Calculated properties

ZnO, layered hexagonal, buckling suppressed by constraint, cation-site dopants Na (8.33%) and Y (8.33%), σ = 0, single SQS configuration, Zn40Na4Y4O48
functional: r2SCAN+rVV10
remark: not checked against measurements
relative energy with respect to the wurtzite phase: 60.8 meV per formula unit

a-GaZnO (Ga:Zn = 5:1), O atom (bonded to 3 Ga at 1.80 to 1.91 Å), defect-free, melt-quenched sample 7
functional: r²SCAN
remark: such values missed their lab check; a learned potential made the glass
nuclear quadrupole coupling constant C_Q of ¹⁷O: 4.85 MHz
quadrupolar asymmetry parameter η_Q: 0.59

a-InGaZnO (In:Ga:Zn = 1:1:2), In atom (neighbours O at 2.14, 2.17, 2.18 and 2.18 Å; H at 2.38 Å; nearest metal Zn at 2.75 Å; 2.02 Å from the defect) with the most spin in its sphere at an O vacancy holding one H (charge 0; as H on metal; the missing O was bonded to 3 In and 1 Zn; nearest metals Zn at 1.9 Å, In at 2.0 Å, In at 2.3 Å, In at 2.6 Å and Zn at 3.7 Å)
functional: r²SCAN
remark: a learned potential made the glass; it may ionize in a larger cell; this form is never the stable one in HSE06
s-like net spin within the atom's PAW radius: 0.146 electrons
p-projected spin density integrated over the atomic PAW sphere: 0.053 electrons
spin-up minus spin-down d occupation in the atom's PAW sphere: 0.003 electrons

near-interfacial V_O defect with one N atom added, a-HfO2 on a-In3GaZn2O8, 6.4 Å into the a-In3GaZn2O8 from interface 1
functional: r²SCAN
remark: one site in one model; a metastable level in HSE06; the glass itself may hold the carrier; the defect moves or rebonds away from this site; includes a wider rearrangement of the stack; its depth differs with its charge; the same calculation in HSE06 missed its lab check
ε(+4/+3) − E_VBM, a-In3GaZn2O8: 0.48 eV

4H-carborundum [P63mc], sodium substituting for carbon, 4H, Na on the C(h) site, off-center (interstitial–vacancy-like), q = +2, 1 unpaired electron, 1×10²⁰ cm⁻³, no free-carrier scattering
functional: PBEsol (partly with r2SCAN force constants) + T-matrix and Boltzmann transport
remark: the same calculation in r2SCAN missed its lab check on dopants that give free carriers; leaves out scattering by the defect's spin or reorientation; from a small supercell, whose images affect the defect strongly; rough, as a distortion around the defect is nearly unstable; sensitive to a small gap between the defect's levels
mean phonon-defect scattering rate at 2 THz (mass perturbation only): 0.013 ns⁻¹
mean phonon-defect scattering rate at 3 THz (mass perturbation only): 0.067 ns⁻¹
mean phonon-defect scattering rate at 4 THz (mass perturbation only): 0.23 ns⁻¹
mean phonon-defect scattering rate at 6 THz (mass perturbation only): 1.5 ns⁻¹
mean phonon-defect scattering rate at 8 THz (mass perturbation only): 9.0 ns⁻¹
mean phonon-defect scattering rate at 12 THz (mass perturbation only): 5.5 ns⁻¹

a-InGaZnO (In:Ga:Zn = 3:1:1), In atom (bonded to 6 O; 3.44 Å from the defect) at an O vacancy holding one H (charge +1; as H on metal; the missing O was bonded to 1 In and 2 Ga; nearest metals Ga at 1.9 Å, Ga at 2.2 Å, In at 2.8 Å, In at 3.4 Å and In at 3.5 Å)
functional: HSE06 on r2SCAN geometries
remark: such values missed their lab check, which had only other elements; a learned potential made the glass
indium-115 quadrupolar coupling C_Q: -315 MHz

Ni bulk crystal [Fm-3m], etch reaction Ni(s) + 2 HCl(g) + 2 pyridine(g) → NiCl2(py)2(g) + H2(g) (py = pyridine)
functional: rev-vdW-DF2//r2SCAN+rVV10
remark: only r2SCAN+rVV10 has a lab check's verdict; a structure isn't fully relaxed; another spin state is close in energy
overall energy of reaction per atom etched: -0.77 eV

the reactant complex of the gas-phase reaction Mo(cyclo[CH2CHCHCHCHCHCH])(CO)2 + Si(OH)3(Si(OH)3) → Mo(cyclo[CH2CHCHCHCHCHCH])(Si(OH)3)2(CO)2, singlet; second reactant: a molecular model of an oxygen vacancy, which is an Si-Si bond; surface modeled: silica
functional: PW6B95-D3(BJ)//ωB97X-D3(BJ)
remark: not checked against measurements
enthalpy minus the summed enthalpies of the isolated reactants, all at 298 K: -110.1 kJ mol⁻¹

InP(110), clean surface, band of the C-H stretch of CH3 bonded to N (the lower in wavenumber of 2 such; one mode per cell) at the reacting site after the step SiMe3(NMe2) → SiMe3* + NMe2*, cell covering 1.5 square nanometres
functional: rev-vdW-DF2
remark: the product may have lower forms
harmonic vibrational frequency: 2817 1/cm

β-trisilicon tetranitride, boron–oxygen defect pair (B(Si)–O(N)), 3-fold Si-coordinated N site, mean distance 1.74 Å, total magnetic moment 1 μB for q = -1 and 0 μB for q = -2, metastable configuration for q = -1
functional: HSE06
remark: one charge is never the lowest (negative U); the pair isn't bound at some charges; such values missed their lab check
E_rel (q = -1, from the q = -2 geometry): 1.73 eV
electron–phonon coupling strength (Huang–Rhys factor) in charge state -1, from the geometry of charge state -2: 32
ħω_eff, charge state q = -1, along the -1/-2 configuration coordinate: 50 meV
E_rel (q = -2, from the q = -1 geometry): 1.70 eV
electron–phonon coupling strength (Huang–Rhys factor) in charge state -2, from the geometry of charge state -1: 26
ħω_eff, charge state q = -2, along the -1/-2 configuration coordinate: 62 meV

thermal atomic layer deposition of NiSi on the Ni/Si-terminated NiSi(010) surface (axes b < a < c) using Ni(CH2CHCH2)2 followed by SiH3N(CH3)2, doses: 10 Pa for 2 s then 100 Pa for 10 s, with 5 s purges
functional: a mean-field microkinetic model on optB88-vdW//rev-vdW-DF2 (worse than guessing on published processes)
remark: this model missed its lab check; growth from the precursor alone may be false; the precursor already loosens a ligand as it lands; the model has no sink for the precursor's carbon, so any that stays limits growth; saturation is unsure, as dense layers rebuild the surface; no growth of NiSi, with solid C favoured; that may be false, as this functional puts deposition too far uphill; not yet steady; a gap in growth may be false, as a full layer can jam in the model
net Ni GPC at 100 °C: 0.046 atoms/nm²
net Si GPC at 100 °C: -0.016 atoms/nm²

interstitial hydrogen near the interface of SiO2 with Si0.5Ge0.5(001) pseudomorphically strained to Si, host a-SiO2, depth from interface 2: 1.1 Å, bonded neighbors: 1 O at q = +1, 1 Si at q = -1
functional: r²SCAN
remark: one site in one model; its rebonding leaves an atom further out short of a bond; the same calculation in HSE06 missed its lab check
defect transition level (0/-1) above E_V of Si0.5Ge0.5: 0.14 eV

Si (elemental silicon), bismuth–antimony defect pair (Bi(Si)–Sb(Si)), total magnetic moment 1 μB for q = +1 and 0 μB for q = 0
functional: DD-r2SCAN
remark: it has rearranged away from the named sites; the pair isn't bound at some charges; one vibration describes it poorly; from an extrapolated curve; such barriers missed their lab check, and real ones can be far lower
E_b,n (classical, CC diagram, q = +1 before capture): 0.02 eV

non-polar orthorhombic Hf0.5Zr0.5O2 (space group Pbcn) doped with 6.25 cat.% Sn, epitaxial constraint: polar phase (001), biaxial strain 0%, orientation of lowest energy for this phase, 1 SQS, Hf15Zr15Sn2O64
functional: HSE06 on r2SCAN+rVV10 geometries
remark: not checked against measurements
top of the occupied states relative to that of the polar orthorhombic Pca2_1 film, anion-aligned: -0.33 eV
conduction band edge relative to that of the polar Pca21 film, with levels aligned at the anions: 0.01 eV

corundum (aluminium oxide), hafnium–hydrogen defect pair (Hf(Al)–H(i)), charge -2, atom: Hf with 1 H at 1.83 Å, 6 O at 2.05 to 2.26 Å and 1 Al at 2.56 Å, part of the defect
functional: HSE06 ΔSCF on r2SCAN geometries
remark: such values missed their lab check, which had only other elements; the frozen core may make Hf's shifts 10 to 20% too large
Hf 4f XPS chemical shift vs. Hf on the Al site (q = +1): -4.29 eV

monoclinic hafnium dioxide [P21/c], barium–tantalum defect pair (Ba(Hf)–Ta(Hf)), total magnetic moment 1 μB for q = +2 and 0 μB for q = +1
functional: DD-r2SCAN
remark: from an extrapolated curve; such values missed their lab check
E_rel (q = +2, from the q = +1 geometry): 1.22 eV
electron–phonon coupling strength (Huang–Rhys factor) in charge state +2, from the geometry of charge state +1: 41